Simulation summary

* Ge4Se3S in P-1: DFT (r2SCAN) band edge's slope at 300 K (conduction edge at a fixed lattice) -0.14 meV/K, band edge's zero point shift (conduction edge at a fixed lattice) -25 meV, band edge's shift at 300 K (conduction edge at a fixed lattice) -56 meV
* hawleyite (cadmium sulfide): DFT (r2SCAN) band edge's slope at 300 K (conduction edge at a fixed lattice) -0.21 meV/K, band edge's zero point shift (conduction edge at a fixed lattice) -34 meV, band edge's shift at 300 K (conduction edge at a fixed lattice) -82 meV
* 3R-MoS2 in R3m: DFT (r2SCAN) band edge's slope at 300 K (valence edge at a fixed lattice) 0.00 meV/K, band edge's zero point shift (valence edge at a fixed lattice) 2 meV, band edge's shift at 300 K (valence edge at a fixed lattice) 2 meV
* triclinic InPSe3S in P1: DFT (r2SCAN) band edge's slope at 300 K (conduction edge at a fixed lattice) -0.49 meV/K, band edge's zero point shift (conduction edge at a fixed lattice) -73 meV, band edge's shift at 300 K (conduction edge at a fixed lattice) -181 meV
* AgInSnS$_{4}$ (silver indium tin sulfide) in Imma: DFT (r2SCAN) band edge's slope at 300 K (conduction edge at a fixed lattice) -0.14 meV/K, band edge's zero point shift (conduction edge at a fixed lattice) -38 meV, band edge's shift at 300 K (conduction edge at a fixed lattice) -66 meV
* clinopyroxene zinc metasilicate: DFT (r2SCAN) band edge's slope at 300 K (valence edge at a fixed lattice) 0.50 meV/K, band edge's zero point shift (valence edge at a fixed lattice) 371 meV, band edge's shift at 300 K (valence edge at a fixed lattice) 456 meV
* Sr$_{6}$TiO$_{8}$ (strontium titanium oxide) in Fm$\bar{3}$m: DFT (r2SCAN) band edge's slope at 300 K (conduction edge at a fixed lattice) -0.36 meV/K, band edge's zero point shift (conduction edge at a fixed lattice) -267 meV, band edge's shift at 300 K (conduction edge at a fixed lattice) -307 meV
* 4H-zinc sulfide in P6$_{3}$mc: DFT (r2SCAN) band edge's slope at 300 K (valence edge at a fixed lattice) 0.18 meV/K, band edge's zero point shift (valence edge at a fixed lattice) 53 meV, band edge's shift at 300 K (valence edge at a fixed lattice) 88 meV
* beta-Zr$_{2}$N$_{2}$S: DFT (r2SCAN) band edge's slope at 300 K (valence edge at a fixed lattice) 0.01 meV/K, band edge's zero point shift (valence edge at a fixed lattice) 47 meV, band edge's shift at 300 K (valence edge at a fixed lattice) 45 meV
* Al8SbAs7 in F-43m: DFT (r2SCAN) band edge's slope at 300 K (valence edge at a fixed lattice) 0.22 meV/K, band edge's zero point shift (valence edge at a fixed lattice) 42 meV, band edge's shift at 300 K (valence edge at a fixed lattice) 90 meV
* BS2 in P21/c: DFT (r2SCAN) band edge's slope at 300 K (conduction edge at a fixed lattice) -0.27 meV/K, band edge's zero point shift (conduction edge at a fixed lattice) -86 meV, band edge's shift at 300 K (conduction edge at a fixed lattice) -135 meV
* zinc-blende AlAs in F-43m: DFT (r2SCAN) band edge's slope at 300 K (conduction edge at a fixed lattice) -0.16 meV/K, band edge's zero point shift (conduction edge at a fixed lattice) -36 meV, band edge's shift at 300 K (conduction edge at a fixed lattice) -66 meV
* MgZnTe2 in I-42d: DFT (r2SCAN) band edge's slope at 300 K (conduction edge at a fixed lattice) -0.28 meV/K, band edge's zero point shift (conduction edge at a fixed lattice) -29 meV, band edge's shift at 300 K (conduction edge at a fixed lattice) -98 meV
* NaErS$_{2}$ (sodium erbium sulfide) in R$\bar{3}$m: DFT (r2SCAN) band edge's slope at 300 K (conduction edge at a fixed lattice) -0.19 meV/K, band edge's zero point shift (conduction edge at a fixed lattice) -74 meV, band edge's shift at 300 K (conduction edge at a fixed lattice) -106 meV
* Al4B6O15 in R3: DFT (r2SCAN) band edge's slope at 300 K (valence edge at a fixed lattice) 0.31 meV/K, band edge's zero point shift (valence edge at a fixed lattice) 590 meV, band edge's shift at 300 K (valence edge at a fixed lattice) 637 meV
* alpha-TeO2 in P41212: DFT (r2SCAN) band edge's slope at 300 K (conduction edge at a fixed lattice) -0.39 meV/K, band edge's zero point shift (conduction edge at a fixed lattice) -183 meV, band edge's shift at 300 K (conduction edge at a fixed lattice) -258 meV
* cubic ceria: DFT (r2SCAN) band edge's slope at 300 K (valence edge at a fixed lattice) 0.19 meV/K, band edge's zero point shift (valence edge at a fixed lattice) 143 meV, band edge's shift at 300 K (valence edge at a fixed lattice) 170 meV
* BaSb$_{2}$O$_{6}$ (barium antimonate) in P$\bar{3}$1m: DFT (r2SCAN) band edge's slope at 300 K (valence edge at a fixed lattice) 0.62 meV/K, band edge's zero point shift (valence edge at a fixed lattice) 328 meV, band edge's shift at 300 K (valence edge at a fixed lattice) 444 meV
* Cu2HgSiS4 in I-42m: DFT (r2SCAN) band edge's slope at 300 K (conduction edge at a fixed lattice) -0.04 meV/K, band edge's zero point shift (conduction edge at a fixed lattice) -26 meV, band edge's shift at 300 K (conduction edge at a fixed lattice) -31 meV
* Ruddlesden-Popper Sr2TiO4 in I4/mmm: DFT (r2SCAN) band edge's slope at 300 K (valence edge at a fixed lattice) 0.25 meV/K, band edge's zero point shift (valence edge at a fixed lattice) 278 meV, band edge's shift at 300 K (valence edge at a fixed lattice) 308 meV
* Ga2SbAs in I-42d: DFT (r2SCAN) band edge's slope at 300 K (conduction edge at a fixed lattice) -0.09 meV/K, band edge's zero point shift (conduction edge at a fixed lattice) -9 meV, band edge's shift at 300 K (conduction edge at a fixed lattice) -30 meV
* Cd4Te3S in Pmm2: DFT (r2SCAN) band edge's slope at 300 K (valence edge at a fixed lattice) 0.18 meV/K, band edge's zero point shift (valence edge at a fixed lattice) 27 meV, band edge's shift at 300 K (valence edge at a fixed lattice) 72 meV
* CuMg$_{2}$InS$_{4}$ (copper magnesium indium sulfide) in I$\bar{4}$2m: DFT (r2SCAN) band edge's slope at 300 K (valence edge at a fixed lattice) 0.22 meV/K, band edge's zero point shift (valence edge at a fixed lattice) 69 meV, band edge's shift at 300 K (valence edge at a fixed lattice) 112 meV
* rhombohedral SbSiTe3 in R-3: DFT (r2SCAN) band edge's slope at 300 K (conduction edge at a fixed lattice) -0.27 meV/K, band edge's zero point shift (conduction edge at a fixed lattice) -28 meV, band edge's shift at 300 K (conduction edge at a fixed lattice) -93 meV